{"compound": "wurtzite gallium(III) nitride", "system": "magnesium replacing gallium paired with manganese replacing gallium, charge 0, spin 3/2, about Cs symmetry, nucleus: Ga with 4 N at 1.94 to 1.95 Å, 3.22 Å from the atom with the most spin, mean of 2 alike", "method": "PBEsol on HSE06 geometries", "remark": "the isotropic part lacks core polarization", "A_iso(⁶⁹Ga) [MHz]": 25.6, "b(⁶⁹Ga) (axial hf term, A∥ = a + 2b) [MHz]": 1.92}